Q: What does PW91 give for Ga2BAs2Sb in Cm (remark: doubtful)?
A: The D(E) averaged from about 0.2 eV below to about 0.2 eV above EF is 0.039 states/eV per atom.